First-principles data

r2SCAN+rVV10 gives an individual Cl atom on an uncovered TiC(100) substrate a d(ad–Ti), shortest, most stable site of 2.31 Å, a vertical distance above the outermost atom of the clean surface, at the minimum-energy site of 2.47 Å, a net Bader charge at the lowest-energy adsorption site of -0.64 e and an abs(μ_spin) on the adatom (Hirshfeld, lowest site) of 0.00 μ_B.